DFT results

Formula; Space group; Case; Theory; Remark; Result
CuNa2AsS4; I-42m, #121; -; PET-OMat-S (machine-learned potential); doubtful: the cell is unstable against strain in DFT; "elastic tensor component C11 46.35 GPa; elastic tensor component C12 32.74 GPa; elastic tensor component C13 26.87 GPa; elastic tensor component C33 66.69 GPa; elastic tensor component C44 -2.57 GPa"
AuRu2Y3; P4/mmm, #123; -; DFT (PBEsol); -; K0 112 GPa
MgRb2CsI5; Immm, #71; -; HSE06 hybrid DFT; -; computed direct gap Eg,dir 3.975 eV
LiLaSTe; R-3m, #166; biaxially strained by +1.5% in the (10-10) plane, cell otherwise fixed; DFT (PBEsol); -; softest optical mode frequency at q = 0 (negative if unstable) 51.29 1/cm
Zr3S2Se4; P-3m1; -1% biaxial strain in the (0001) plane; HSE06+D3(BJ); -; average volume per atom 22.6 Å³ per atom
Pb3Sn2GeTe6; P1, #1; -; DFT (PBEsol); doubtful; hole effective mass (harmonic mean over directions) 0.087 m_e
NiAs-type CuSn; P6_3/mmc, #194; (10-10) plane strained biaxially by -1.2%; HSE03; -; softest optical mode frequency at q = 0 (negative if unstable) 105.2 1/cm
GaIn3NSb3; R3m, #160; -; r2SCAN+D4; -; density of states within about 0.2 eV of the Fermi energy 0.142 states/eV per atom
Zn2OsY3; P4/mmm, #123; -; optB88-vdW; -; "density of states within about 0.2 eV of the Fermi energy 0.822 states/eV per atom; isotropic shear modulus μ (Hill approximation) 37.93 GPa; VRH Young's modulus 97.96 GPa; elastic tensor component C11 133.3 GPa; elastic tensor component C12 59.77 GPa; elastic tensor component C13 57.65 GPa"
HfTi3Al2; P-3m1; -; MACE-MPA-0 (machine-learned potential); -; "elastic tensor component C44 77.51 GPa; VRH Poisson's ratio 0.250; polycrystalline longitudinal sound velocity 6.416 km s⁻¹; polycrystalline transverse sound velocity 3.704 km s⁻¹; Debye temperature from elastic wave velocities 473.0 K"
Mg2InN; R-3m; -; SevenNet-l3i5 (machine-learned potential); -; "elastic tensor component C44 9.88 GPa; VRH Poisson's ratio 0.313"
AgCuSe4O10; P-1, #2; -; MACE-MPA-0+D3(BJ) (machine-learned potential); -; formation energy -0.84 eV/atom